Calculated properties

r2SCAN+rVV10 gives a surface Ga atom (bonded to 3 N, and to Cl of the adsorbate; 0.1 Å below the adsorbate-free surface's top heavy atom; one of 2 alike) beside reacted Si2Cl6 (split into Cl4Si2 (on Ga and N) and 2 × Cl (on Ga)) on bare, unpassivated (10-10) GaN (at a coverage of 1.01/nm²) (remark: other products may be lower) a length of the shortest gallium–nitrogen bond of 1.88 Å, a maximum Ga–N bond length of 1.99 Å and a bond length between surface Ga and adsorbate Cl of 2.53 Å.